Computed values

baddeleyite (zirconium(IV) oxide), pair made of zirconium-site silicon and an oxygen vacancy (Si<sub>Zr</sub>–V<sub>O</sub>), charge -1, spin 1/2, on the O site with 3 Zr at a mean 2.09 Å, about C1 symmetry, nucleus: Si with 2 O at 1.69 to 1.72 Å and 1 Zr at 2.77 Å, part of the defect and with the most spin by DFT-HSE06 (remark: the isotropic part lacks core polarization) → principal ²⁹Si hyperfine value (smallest in size) -634 MHz, principal ²⁹Si hyperfine value (middle in size) -645 MHz, principal ²⁹Si hyperfine value (largest in size) -819 MHz
CH3O adsorbed on Ru(0001) precovered with 1.3 dmbd per nm², 1.59 nm² cell, dmbd: 2,3-dimethylbutadiene by RPBE//rev-vdW-DF2 (remark: the same calculation in rev-vdW-DF2 missed its lab check on clean surfaces; the clean surface's cell may differ in width) → change in adsorption energy from the clean surface (positive if weaker) 0.10 eV
indium monophosphide, pair made of a phosphorus vacancy and hydrogen in an interstitial position (V<sub>P</sub>–H<sub>i</sub>), charge +1, spin 1/2, about Cs symmetry, nucleus: In with 3 P at 2.56 to 2.60 Å, with the most spin by PBEsol on HSE06 geometries (remark: this charge is never the stable one) → net spin on the atom (in its Voronoi cell) 0.348 electrons
the reaction Cu(hfac)(vtms)(g) + 1/2 CH3CH(CH3)OH(g) → Cu(s) + Hhfac(g) + vtms(g) + 1/2 CH3C(CH3)O(g), Hhfac: hexafluoroacetylacetone (enol), hfac: hexafluoroacetylacetonate, vtms: vinyltrimethylsilane, SiC5H12 by ωB97M(2) with measured sublimation enthalpies (remark: the same calculation in ωB97M-V missed its lab check) → reaction enthalpy at 298 K 0.69 eV
the reaction Ir(C2H4)2(acac)* → Ir(CH3C(O)CC(CH3)O)(C2H4)2* + H* on Ir(211) precovered with 7.7 O per nm², 1.82 nm² cell, acac: acetylacetonate by RPBE//rev-vdW-DF2 → energy of the transition state relative to the gas-phase reactant 2.53 eV, energy of the transition state less that on the clean surface, both relative to the gas 2.42 eV
amorphous mixed oxide of indium, gallium and zinc in the atomic proportions 1:3:6, Ga atom (bonded to 4 O; 3.95 Å from the defect) at interstitial H (charge -1; as H on metal; nearest metals Zn at 1.7 Å, Zn at 1.9 Å, Zn at 2.0 Å, Zn at 3.1 Å and Zn at 3.4 Å) by HSE06 on r2SCAN geometries (remark: such values missed their lab check; a learned potential made the glass; usually not the lowest form at this charge; includes a lasting rearrangement of the glass; the sign means little, as η is near 1) → quadrupole coupling C_Q of ⁷¹Ga 14.2 MHz
hydroxylated wurtzite ZnO(0001) surface with 5.6 OH per nm² in bridge sites, surface Zn atom (bonded to 3 O, and to N of the adsorbate; 1.1 Å below the adsorbate-free surface's top heavy atom) beside the adsorbed product of the step O-H* + In(NMe2)3 → O-In(NMe2)2* + HNMe2, θ = 0.92 nm⁻² by r2SCAN ΔSCF on r2SCAN+rVV10 geometries (remark: its lab check passed, but had no case like this; the slab has an unscreened polarization field; the slab's own field lowers the top's lines by roughly 0.2 eV against the substrate's; its calibration, in a metal, may not carry over; the product may have lower forms; less sure, as electrons probably drifted into a level that the hole pulls down) → core-level Zn 2p3/2 binding energy (from the vacuum level of the adsorbate-free surface, calibrated to one measured line) 1024.25 eV
reaction SiH3N(CH3)2* → SiH2N(CH3)2* + H* on Si-terminated MnP-type RhSi(011) (axes b < a < c) precovered with 3.8 CH2CHCH2 per nm², in-plane cell area 1.58 nm² by rev-vdW-DF2 (remark: this method missed its lab check on clean surfaces' barriers; the layer rearranges into a higher form than its reference, and a lower one may exist; an adsorbed state may be short-lived; it may split as it lands; the layer has a lower arrangement that the search missed) → activation barrier from the adsorbed reactant 0.01 eV
α-Al<sub>2</sub>O<sub>3</sub>(0001) hydroxylated to 15.3 bridging OH/nm², reaction O-H* + O-Zn(OH)* → (O)2Zn* + H2O (condensation; following O-H* + ZnMe2 → O-ZnMe* + CH4 and then O-ZnMe* + H2O → O-Zn(OH)* + CH4; the grafted Zn is bonded to one O and two OH of the surface), in-plane supercell area of 1.37 nm² by RPBE//r2SCAN+rVV10 (remark: not checked against measurements) → reaction energy (to the separated products) 1.90 eV, reaction energy (to the separated products, at the best site found) 0.99 eV, reaction energy (to the adsorbed products, before desorption) 1.10 eV, desorption energy of the gaseous product 0.80 eV
N<sub>2</sub> on Al-terminated Ni<sub>2</sub>Al<sub>3</sub>(10-11) by detailed balance with unit sticking on RPBE//rev-vdW-DF2 (remark: the same calculation in rev-vdW-DF2 missed its lab check on binding energies) → log10 of the desorption rate constant in s⁻¹ (200 °C) 12.8, log10 of the desorption rate constant in s⁻¹ (300 °C) 13.5, log10 of the desorption rate constant in s⁻¹ (400 °C) 13.9
tetragonal SrTiO3 (space group I4/mcm), Mg on Ti's site, net spin 1 μB at charge -1 and 0 μB at charge -2 by DD-r2SCAN (remark: one charge is never the lowest (negative U); depends on the cell's size; may include a distortion of the host itself; from an extrapolated curve; such values missed their lab check) → relaxation energy (charge -1, from the geometry of charge -2) 1.09 eV, Huang Rhys factor (charge -1, from the geometry of charge -2) 29
amorphous mixed oxide of indium, gallium and zinc in the atomic proportions 10:1:1, O atom (bonded to 3 In at 2.09 to 2.23 Å), quenched, defect-free, sample ID 6 by HSE06 on r2SCAN geometries (remark: such values missed their lab check; a learned potential made the glass) → quadrupole coupling C_Q of ¹⁷O 5.71 MHz
Pd4 on S-deficient monolayer MoS<sub>2</sub> (freestanding, one S vacancy per 16 top S sites), lowest-energy non-flat-lying structure by r2SCAN+rVV10 → shortest Pd-Pd distance within the cluster 2.57 Å, shortest distance to a surface S atom 2.34 Å, net Bader charge on the cluster 0.16 e, net Hirshfeld spin moment on the cluster 1.6 μB, adhesion energy against the free cluster frozen in this shape (positive if bound) 5.31 eV
MgZn7Se8 (space group F-43m), K on Mg's site, an ordered alloy by DFT-r2SCAN → unpaired electrons (charge +1) 0.0, unpaired electrons (charge 0) 1, unpaired electrons (charge -1) 0.0
niobium subnitride (space group P-31m), nitrogen-site palladium (Pd<sub>N</sub>), lowest-energy inequivalent site, rich limits bounded by the elemental phases or spontaneous vacancy formation, competing compounds not considered by DFT-r2SCAN (remark: not checked against measurements) → solution energy (Nb-rich, Pd from bulk Pd) 4.04 eV, solution energy (N-rich, Pd from bulk Pd) 7.19 eV
antipolar orthorhombic (Pbca) ZrO2 with Er on 6.25% of the cation sites and compensating vacancies on 1.56% of the O sites, clamped to the polar phase's (001) plane at +2% biaxial strain, in its own lowest orientation, one quasi-random Zr30Er2O63 cell by DFT-r2SCAN (remark: not checked against measurements) → energy relative to the polar Pca21 film -12.3 meV per formula unit
O<sub>2</sub> on CH<sub>2</sub>CHCH<sub>2</sub>-precovered Rh(211) (2.8 CH<sub>2</sub>CHCH<sub>2</sub>/nm²), in-plane cell area 1.07 nm² by RPBE//rev-vdW-DF2 (remark: the same calculation in rev-vdW-DF2 missed its lab check on clean surfaces; an adsorbed state may be short-lived; it may split as it lands) → change in adsorption energy from the clean surface (positive if weaker) 0.61 eV
adsorbate-free Al(111), reaction Br* + H* → HBr (ligand's removal by adsorbed hydrogen; following HBr → Br* + H*), A = 1.10 nm² per surface cell by rev-vdW-DF2//r2SCAN+rVV10 (remark: not checked against measurements) → activation barrier (largest rise from a minimum to a saddle) 1.10 eV, reverse barrier (from the adsorbed products) 0.09 eV, overall barrier (largest rise from any state to a later one, desorption included) 1.24 eV
interfacial Si dangling bond with two Si and one O neighbours at SiO<sub>2</sub> on Si<sub>0.75</sub>Ge<sub>0.25</sub>(001) coherently strained to Si, 0.7 Å into the Si0.75Ge0.25 from interface 2, total charge 0, reaction: Si-F → bare Si + F in a nearby bond by r2SCAN + transition-state theory with a kT/h prefactor (remark: one path at one site in one model; a lower spin state wasn't relaxed; not checked against measurements) → log10 of the forward rate per second (at 125 °C) -21.9, log10 of the forward rate per second (at 400 °C) -7.4, log10 of the reverse rate per second (at 125 °C) 4.6, log10 of the reverse rate per second (at 400 °C) 8.2
amorphous InGaZnO4 of low density (5.53 g/cm³), O atom (neighbours Ga at 1.86 Å (which has 5 O), Zn at 2.08 Å (5 O), In at 2.25 Å (5 O); 3.36 Å from the defect) at an O vacancy with one H 3.2 Å away (charge -1; as H on metal; the missing O was bonded to 3 In and 1 Ga; the metals nearest to the vacant site are Zn at 1.4 Å, In at 1.8 Å, In at 2.3 Å, Ga at 3.0 Å and Ga at 3.5 Å) by DFT-r2SCAN (remark: such values missed their lab check; a learned potential made the glass; metals trap two of the electrons, and in HSE06 such forms are almost never as stable as charge +1; includes a lasting rearrangement of the glass) → quadrupole coupling C_Q of ¹⁷O 5.08 MHz, field-gradient asymmetry η 0.78
oxygen vacancy in amorphous indium–gallium oxide (In:Ga atomic ratio 1:2), mean across sites by DFT-r2SCAN (remark: a learned potential made the glass; not checked against measurements; the RPA puts such levels lower in energy; some of its traps are shallow in r2SCAN, and may ionise in a larger cell) → transition level below conduction band (+2/0) -0.23 eV, transition level below conduction band (+2/0, after any downhill hop at each charge) -0.36 eV
β-Ga2O3 (space group C2/m), Ca on Ga's site next to Ge on Ga's site, charge +1, spin 1/2, on the Ga site with 4 O at a mean 1.84 Å and the Ga site with 6 O at a mean 2.00 Å, about C1 symmetry, nucleus: O with 3 Ga at 1.84 to 1.96 Å, 2.81 Å from the atom with the most spin by r2SCAN on HSE06 geometries (remark: in a test radical the isotropic part was over 25% off the all-electron value) → isotropic ¹⁷O hyperfine coupling a -17.0 MHz, axial ¹⁷O hyperfine coupling b (A∥ = a + 2b) -15.2 MHz
clean (111) surface of palladium, surface Pd atom (bonded to 9 Pd, and to Xe of the adsorbate; level with the adsorbate-free surface's top heavy atom) beside reacted XeF2 (split into Xe (on Pd) and 2 × F (on Pd)), θ = 0.95 nm⁻² by r2SCAN+rVV10 (remark: other products may be lower) → shortest bond length Pd-Pd 2.70 Å, longest bond length Pd-Pd 2.78 Å, bond length Pd-Xe (to the adsorbate) 2.94 Å
the reaction AlH(CH3)2* → AlH(CH3)* + CH3* on Al-terminated Al3Ta(110) precovered with 17.2 Al per nm², 1.4 nm² cell by harmonic transition-state theory on RPBE//rev-vdW-DF2 (remark: the barrier may be too high, as the path starts above the reactants' lowest state) → log10 of the forward rate constant in s⁻¹ (200 °C) 7.3, log10 of the forward rate constant in s⁻¹ (300 °C) 8.1, log10 of the forward rate constant in s⁻¹ (400 °C) 8.7, log10 of the reaction probability per collision from the gas (300 °C) -4.4
amorphous mixed oxide of indium, gallium and zinc in the atomic proportions 3:1:1, O atom (neighbours Zn at 1.84 Å (which has 4 O), Ga at 1.87 Å (4 O), In at 2.16 Å (6 O); 2.16 Å from the defect) at an O vacancy (charge +2; the missing O was bonded to 1 In, 1 Ga and 1 Zn; nearest metals In at 2.1 Å, Ga at 2.1 Å, Zn at 2.4 Å, In at 3.2 Å and Ga at 3.3 Å) by r2SCAN ΔSCF (remark: not checked against measurements; a learned potential made the glass; without the cell's charged background, about 0.2 eV higher per unit of positive charge) → core-level O 1s binding-energy shift (relative to its element's mean in the defect-free film) 0.28 eV
amorphous mixed oxide of indium, gallium and zinc in the atomic proportions 2:1:2, Zn atom (bonded to 4 O; 3.54 Å from the defect) at an O vacancy holding one H (charge -1; as H on metal; the missing O was bonded to 1 In, 1 Ga and 1 Zn; nearest metals Ga at 1.8 Å, Zn at 1.9 Å, Zn at 2.5 Å, In at 2.7 Å and Ga at 3.6 Å) by DFT-r2SCAN (remark: not checked against measurements; a learned potential made the glass; it may ionize in a larger cell; metals trap two of the electrons, and in HSE06 such forms are almost never as stable as charge +1; without the cell's charged background, about 0.2 eV higher per unit of positive charge; with the core hole its sign may differ) → initial-state Zn 1s binding-energy shift (relative to its element's mean in the defect-free film) -0.10 eV, initial-state Zn 1s binding-energy shift (relative to the same atom without the defect) 0.01 eV
(010) YF<sub>3</sub>, ligand transfer F* + TiCl4 → Cl* + TiFCl3, which hands Cl to a top Y atom (originally bonded to 8 F), surface area of 1.66 nm² per cell by transition-state theory on rev-vdW-DF2//r2SCAN+rVV10 (remark: r2SCAN+rVV10 missed its lab check on barriers; a higher saddle may lie on the way; a lower path may exist; the products lie above the transition state; the saddle may be that of another motion) → log10 of the rate of crossing the barrier in s⁻¹ (from the gas at 1 Torr, per free site, 150 °C) 2.1, log10 of the rate of crossing the barrier in s⁻¹ (from the gas at 1 Torr, per free site, 250 °C) 1.9, log10 of the rate of crossing the barrier in s⁻¹ (from the gas at 1 Torr, per free site, 350 °C) 1.7, log10 of the rate constant of crossing the barrier in s⁻¹ (from the adsorbed state, 150 °C) 6.1, log10 of the rate constant of crossing the barrier in s⁻¹ (from the adsorbed state, 250 °C) 7.3, log10 of the rate constant of crossing the barrier in s⁻¹ (from the adsorbed state, 350 °C) 8.2
amorphous In-Ga oxide (In:Ga = 2:1), O atom (bonded to 3 In and 1 Ga; to 3 In without the defect; 3.44 Å from the defect) at an O vacancy (charge 0; the missing O was bonded to 2 In and 2 Ga; nearest metals In at 1.7 Å, Ga at 1.7 Å, In at 2.1 Å, Ga at 2.9 Å and Ga at 3.6 Å) by HSE06 on r2SCAN geometries (remark: such values missed their lab check; a learned potential made the glass; includes a lasting rearrangement of the glass) → quadrupole coupling C_Q of ¹⁷O 3.98 MHz
a C vacancy near the interface of SiO2 on the polar faces of 4H-SiC (model 3), 1.2 Å into the 4H-SiC from interface 1, the Si face, (0001), of 4H-SiC against SiO2, at a site bonded to 4 Si by HISS (remark: one site in one model; shallow levels aren't counted; the defect moves or rebonds away from this site) → stable charge with the Fermi level at the VBM of 4H-SiC 2 e, stable charge with the Fermi level at the CBM of 4H-SiC -2 e
non-crystalline In-Zn oxide of metal composition In:Zn = 5:1, H atom (neighbours In at 1.83 Å (which has 5 O), In at 2.27 Å (5 O), In at 2.40 Å (5 O); nearest O at 2.70 and 2.81 Å) at interstitial H (charge -1; as H on metal; nearest metals In at 1.8 Å, In at 2.3 Å, In at 2.4 Å, In at 3.6 Å and In at 3.7 Å) by LAK on r2SCAN geometries (remark: such values missed their lab check, which had only other elements; a learned potential made the glass; usually not the lowest form at this charge; includes a lasting rearrangement of the glass) → quadrupole coupling C_Q of ²H 0.048 MHz, field-gradient asymmetry η 0.45
bare cubic TaN(100), distorted, C atom (bonded to H, O and 2 C) of intact adsorbed AlMe2(OiPr), coverage 0.65 per nm² by r2SCAN on r2SCAN+rVV10 geometries (remark: the thin slab distorts; the surface is metastable, as it has a lower form; the hole is probably overscreened in this small cell) → Bader charge of C (with the core hole, counting its charge) -0.57 e, adsorbate's gain of Bader electrons with the core hole (which overstates the charge transfer) 0.36
α-cristobalite SiO<sub>2</sub>(101) slab with 4.9 single Si–OH groups per square nanometer of surface, reaction O-H* + SiMe3(NHSiMe3) + MeNH2 → O-SiMe3* + SiMe3(NH2) + MeNH2 (first ligand exchange), in-plane supercell area of 1.63 nm² by HSE06-D3(BJ)//r2SCAN+rVV10 with a ωB97M-V cluster correction (remark: r2SCAN+rVV10 missed its lab check on barriers; a higher saddle may lie on the way; a lower path may exist; the saddle covers only a later part of the step; the saddle covers only part of the step) → reverse barrier (from an intermediate) 0.14 eV